1. ordered Al0.25Ga0.75As0.5Sb0.5 [C2]: DFT-PBEsol volume per atom 26 Å^3/atom
2. GaNa4I2Cl3 [Cm]: DFT-PBEsol volume per atom 27 Å^3/atom
3. GaSc2N3 [C2/m]: DFT-PBEsol (remark: without LO-TO splitting) highest phonon wavenumber at q = 0 (without LO–TO splitting) 681 1/cm
4. Mo2WRh5 [Amm2]: rev-vdW-DF2 volume per atom 14 Å^3/atom
5. MoTaV6 [P4/mmm]: PET-OMAD-S (machine-learned potential) isotropic shear modulus μ (Hill approximation) 19.98 GPa, aggregate Young's modulus Y (VRH) 57.74 GPa, elastic constant C11 200.9 GPa, elastic constant C12 184.7 GPa, elastic constant C13 139.8 GPa, elastic constant C33 240.1 GPa
6. hexagonal diamond (C): DFT-PBEsol lowest zone-center optical phonon frequency (negative if imaginary) 523.1 1/cm, direction-averaged lattice contribution to the thermal conductivity at 300 K 1798 W/mK, in-plane (⊥ c) lattice thermal conductivity at 300 K 1844 W/mK, c-axis κ_lat at 300 K 1705 W/mK, mean κ_lat of the monoisotopic crystal at T = 300 K 2288 W/mK; vs experimental value: C (diamond, Fd-3m): thermal conductivity 2000 W/(m K) (type I); C (graphite, P63/mmc): thermal conductivity 2000 W/(m K) (in the basal plane, 300 K), thermal conductivity 5.7 W/(m K) (along c, 300 K, pyrolytic)
7. Pb2BaS3 [Immm]: DFT-PBEsol incompressibility 55 GPa
8. GaCd2AgTe4 [I-42m]: DFT-PBEsol enthalpy of formation -0.3 eV per atom
9. CaCd2As2 [I4/mmm], on the lattice of CaAg2As2: DFT-PBEsol D(E) averaged from about 0.2 eV below to about 0.2 eV above EF 0.216 states/eV per atom, orientationally averaged unscreened plasma frequency 4.288 eV, bare in-plane plasma frequency ωp,ab 2.907 eV, free-carrier plasma energy in the c direction 6.185 eV, ⟨ρλ⟩ (orientational average) 23.98 10⁻¹⁶ Ω m², in-plane ρ0 × λ (⊥ c) 40.72 10⁻¹⁶ Ω m²
10. AgCoPd2As2 [P-4m2], on the lattice of RhCoPd2As2: DFT-PBEsol D(E) averaged from about 0.2 eV below to about 0.2 eV above EF 0.709 states/eV per atom, spin polarization ratio near the Fermi energy 9.49 %, largest atomic spin magnetic moment 0.666 μB
11. SnSr4S5 [R-3m]: PBEsol0 incompressibility 57 GPa
12. YLa3O8 [Cm]: DFT-PBEsol reciprocal of the direction-averaged inverse hole effective mass 1.350 m0, isotropic shear modulus μ (Hill approximation) 52.23 GPa, aggregate Young's modulus Y (VRH) 135.1 GPa, highest Γ-point phonon frequency of the simulation cell 858.7 1/cm, E_mix (ref. LaO2 and YO2, both Amm2) -0.468 meV/atom, ν (Hill average) 0.293